{"compound": "Cs2PbSnCl6", "space_group": "Fm-3m", "method": "DFT (PBEsol)", "m_h* (harmonic average over directions) [m₀]": 0.113}
{"compound": "trigonal Pb3S2Se", "space_group": "P-3m1", "method": "DFT (LDA)", "remark": "doubtful", "m_h* (harmonic average over directions) [m₀]": 0.118}
{"compound": "In5GaAs2P4", "space_group": "P1", "method": "DFT (r2SCAN)", "m_h* (harmonic average over directions) [m₀]": 0.173}
{"compound": "Mg2CdZn2S5", "space_group": "R3m", "method": "DFT (PBEsol)", "m_h* (harmonic average over directions) [m₀]": 0.559, "polycrystalline shear modulus in the Voigt-Reuss-Hill approximation [GPa]": 22.34, "modulus of elasticity (Hill average) [GPa]": 60.10, "elastic constant C11 [GPa]": 95.74, "elastic constant C12 [GPa]": 51.36}
{"compound": "monoclinic B2PN", "space_group": "Cm", "method": "DFT (LDA)", "m_h* (harmonic average over directions) [m₀]": 0.494}
{"compound": "monoclinic SnHfGeSiO8", "space_group": "P2", "method": "DFT (r2SCAN)", "remark": "doubtful", "m_h* (harmonic average over directions) [m₀]": 2.134}
{"compound": "orthorhombic PbGeCl4", "space_group": "Pmn2_1", "method": "RPBE", "m_h* (harmonic average over directions) [m₀]": 2.829}
{"compound": "WMo2S2Se4", "space_group": "Cm", "system": "sheet, 1 layer", "method": "PBE+D3(BJ)", "m_h* (harmonic average over directions) [m₀]": 0.577}